Calculated properties

## Bi_Pd substitutional defect in amorphous Pd$_{78}$Cu$_{6}$Si$_{16}$, mean over sites
RPBE on r²SCAN geometries results
remark: the same calculation in r2SCAN missed its lab check; a learned potential made the glass; only 1 site gave a value; sites were chosen for an easy hop of the host's atom
ΔQ relative to Pd self-diffusion (ΔE$_{m}$ − E$_{b}$, vacancy mechanism, E$_{b}$ > 0 for attraction): -0.12 eV

## Mo on Pd's site in amorphous Pd80Si20, mean over sites
PBEsol on r²SCAN geometries results
remark: the same calculation in r2SCAN missed its lab check; a learned potential made the glass; only 1 site gave a value; sites were chosen for an easy hop of the host's atom
ΔQ relative to Pd self-diffusion (ΔE$_{m}$ − E$_{b}$, vacancy mechanism, E$_{b}$ > 0 for attraction): 0.14 eV

## W_Pd substitutional defect in amorphous Pd$_{78}$Cu$_{6}$Si$_{16}$, mean over sites
PBEsol on r²SCAN geometries results
remark: the same calculation in r2SCAN missed its lab check; a learned potential made the glass; some hops differ from the host atom's; sites were chosen for an easy hop of the host's atom
ΔQ relative to Pd self-diffusion (ΔE$_{m}$ − E$_{b}$, vacancy mechanism, E$_{b}$ > 0 for attraction): 0.38 eV

## Ir_Pd substitutional defect in amorphous Pd$_{80}$Si$_{20}$, mean over sites
RPBE on r²SCAN geometries results
remark: the same calculation in r2SCAN missed its lab check; a learned potential made the glass; other atoms move most in some hops; some hops don't start from their lowest state; some hops differ from the host atom's; sites were chosen for an easy hop of the host's atom
ΔQ relative to Pd self-diffusion (ΔE$_{m}$ − E$_{b}$, vacancy mechanism, E$_{b}$ > 0 for attraction): 0.08 eV

## Pt_Pd substitutional defect in amorphous Pd$_{78}$Cu$_{6}$Si$_{16}$, mean over sites
RPBE on r²SCAN geometries results
remark: the same calculation in r2SCAN missed its lab check; a learned potential made the glass; some hops end in hardly any well; sites were chosen for an easy hop of the host's atom
ΔQ relative to Pd self-diffusion (ΔE$_{m}$ − E$_{b}$, vacancy mechanism, E$_{b}$ > 0 for attraction): 0.11 eV